formula, case, method, remark, result
"chlorinated monoclinic HfO2(-111), with 2.3 terminal Cl and 6.9 bridging Cl per nm²", surface Cl atom (bonded to 3 Hf; 1.0 Å below the surface's top heavy atom; one of 3 alike), HSE06 ΔSCF on r2SCAN+rVV10 geometries, "its lab check passed, but had no case like this", "Cl 2p3/2 CEBE (vs. vacuum, calibrated to one measured line) 206.20 eV"
bare Ru(0001) versus amorphous HfO2 with 6.7 OH per nm², "initial uptake of bis(ethylcyclopentadienyl)ruthenium after the inhibitor (dimethylamino)trimethylsilane (100 Pa; a layer with a one-molecule gap in each cell wherever it stays), precursor at 10 Pa", transition-state theory on optB88-vdW//r2SCAN+rVV10 (no better than guessing on published processes), "r2SCAN+rVV10 missed its lab check on sticking probabilities; first steps on ideal surfaces, not a film's selectivity; one patch of a glass that a learned potential made; the limits are for a further step that takes 1 s or no time; this approach missed its lab check on selectivity; uptake on HfO2 is rough; uptake on Ru(0001) may be too high", "lower limit of the common logarithm of the Ru(0001)-to-HfO2 uptake-rate ratio at 150 °C 0.0; upper bound on log10 of the uptake-rate ratio, Ru(0001) to HfO2, at 150 °C 18.7"
the reaction Rh(EtCp)(cod)(g) + 81/4 O2(g) → Rh(s) + 15 CO2(g) + 21/2 H2O(g), "cod: 1,5-cyclooctadiene", ωB97M(2) with measured sublimation enthalpies, the same calculation in ωB97M-V missed its lab check, reaction enthalpy at 298 K -87.08 eV
"SF6 adsorbed on bare Si(100), with buckled dimers (p(2×2))", "coverage 0.85 per nm², intact", r2SCAN+rVV10, "this method missed its lab check; at best metastable, as a reacted form is lower in r2SCAN+rVV10", adsorption energy E_ads (negative = exothermic) -0.26 eV